DFT results

## orthorhombic MnFe2 in Fmmm, orthorhombic
PBEsol results
magnetization M: 1.70 Bohr magnetons per atom

## CoFe in R-3m
PBEsol results
magnetization M: 2.02 Bohr magnetons per atom
lab value: CoFe (Pm-3m): saturation moment per atom 2.5 μB (0 K)

## hexagonal Hf2FeNi3 in P6_3/mmc, hexagonal
PBE results
magnetization M: 0.00 Bohr magnetons per atom

## trigonal VSnPtSe6 in P3m1, trigonal, +0.5% uniaxial strain along [11-20]
LDA results
magnetization M: 0.14 Bohr magnetons per atom

## LiMn6Ag2F18 in P321
PBE+U results
magnetization M: 1.00 Bohr magnetons per atom

## CoBi2SnO6 in R3
PBE results
magnetization M: 0.11 Bohr magnetons per atom

## monoclinic Mg2MnAs2O8 in P2_1/c, monoclinic
PBE+U results
magnetization M: 0.00 Bohr magnetons per atom

## hexagonal VSeTe in P-6m2, hexagonal, -1.2% biaxial strain in the (0001) plane
rev-vdW-DF2 results
magnetization M: 0.29 Bohr magnetons per atom

## Fe3Co5Pt8 in Amm2
r2SCAN results
magnetization M: 1.42 Bohr magnetons per atom

## tetragonal Mn2CoPd in P4/mmm, tetragonal
PBE results
magnetization M: 2.27 Bohr magnetons per atom

## ZrVSe2Te2, 2D sheet, +0.8% biaxial strain in its plane
PBEsol results
magnetization M: 0.23 Bohr magnetons per atom

## orthorhombic TiVO4 in Cmmm, orthorhombic, -0.8% biaxial strain in the (100) plane
PBE results
magnetization M: 0.17 Bohr magnetons per atom

## TaNb3Co8 in R3m, -0.8% uniaxial strain along [0001]
PBE results
remark: doubtful
magnetization M: 0.11 Bohr magnetons per atom

## tetragonal DyNbS4 in I-4m2, tetragonal, at 1 GPa
PBEsol results
magnetization M: 0.84 Bohr magnetons per atom

## tetragonal Sr2FeSb2O6 in I4/mmm, tetragonal
PBE+U results
magnetization M: 0.00 Bohr magnetons per atom

## Fe2CoPt in Cmcm, +1.5% shear strain between [010] and [100]
LDA results
magnetization M: 1.83 Bohr magnetons per atom